WC gives Ag5PS4ICl (Pm) (remark: doubtful: it includes the strain energy of another functional's geometry) an energy of mixing from Ag5PS4Cl2 and Ag5PS4I2 in the Amm2 structure of -4.371 meV/atom.